Computed values

compound; space group; case; functional; result
(1 1 1)-oriented fcc Sc surface; -; d_slab = 5.4 Å; r2SCAN meta-GGA; electronic DOS in a window of about ±0.2 eV centered on the Fermi energy 2.644 states/eV per atom
In2Ga2AlAs2P3; Cm; -; GGA-PBEsol; electron effective mass m* 0.07 m₀